crystal  space group  theory  result
Li2SnTeO6  Pnn2  at 0 K, r2SCAN+rVV10  largest clamped electro-optic coefficient 0.80 pm/V; highest clamped EO figure of merit n³r 5.0 pm/V; n³r^S/ε in the optimum orientation (ε ∥ applied field) 0.42 pm/V
stannite Cu2CdSiTe4  -  at 0 K, r2SCAN+rVV10  largest clamped electro-optic coefficient 7.31 pm/V; highest clamped EO figure of merit n³r 257.3 pm/V; n³r^S/ε in the optimum orientation (ε ∥ applied field) 20.58 pm/V
ordered chalcopyrite zinc tin phosphide  -  at 0 K, r2SCAN  largest clamped electro-optic coefficient 2.89 pm/V; n³r^S/ε in the optimum orientation (ε ∥ applied field) 7.73 pm/V; highest clamped EO figure of merit n³r 98.7 pm/V
CuAlSeS  I212121  at 0 K, r2SCAN  largest clamped electro-optic coefficient 0.35 pm/V; highest ratio of constant-strain n³r to relative permittivity along the field 0.69 pm/V; constant-strain EO figure of merit n³r in the most favorable direction 5.8 pm/V
fluorosulfuryl azide (N3SO2F)  P212121  at 0 K, r2SCAN+rVV10  largest clamped electro-optic coefficient 1.64 pm/V; highest clamped EO figure of merit n³r 5.8 pm/V; n³r^S/ε in the optimum orientation (ε ∥ applied field) 2.24 pm/V
ordered Ga0.5Al0.5Te  P-6m2  at 0 K, r2SCAN  largest clamped electro-optic coefficient 2.23 pm/V; highest ratio of constant-strain n³r to relative permittivity along the field 5.03 pm/V; constant-strain EO figure of merit n³r in the most favorable direction 52.1 pm/V
PtGeSe  Pca21  at 0 K, r2SCAN+rVV10  largest clamped electro-optic coefficient 0.94 pm/V; highest clamped EO figure of merit n³r 76.5 pm/V; n³r^S/ε in the optimum orientation (ε ∥ applied field) 3.05 pm/V
Sc3BO6  Cmc21  at 0 K, r2SCAN  largest clamped electro-optic coefficient 2.12 pm/V; highest ratio of constant-strain n³r to relative permittivity along the field 1.07 pm/V; constant-strain EO figure of merit n³r in the most favorable direction 17.8 pm/V